First-principles data

ilmenite-type ZnGeO3 [R-3, rhombohedral] by rigid-ion Morse (force field) -> volume per atom 9.7 Å3/atom
ilmenite NiTiO3 [R-3], (11-20) surface, 7.5 Å film by DFT-HSE06 (remark: not the ground state) -> γ_surf 1.41 J/m²
(11-20) CdZn2S3 surface [R3m, rhombohedral], slab thickness = 3.9 Å by DFT-HSE06 -> average nearest-neighbor distance 2.292 Å, film thickness measured between the outermost atomic centers 2.600 Å, minimum nearest-neighbour distance 2.258 Å
MgTiCu4 [P4/mmm, tetragonal], neutral Mg on the Ti site, cell size N_atoms = 24 by DFT-PBEsol -> electronic density of states near the Fermi level (within about 0.4 eV) 0.515 states/eV per atom, largest atomic spin magnetic moment 0.001 μ_B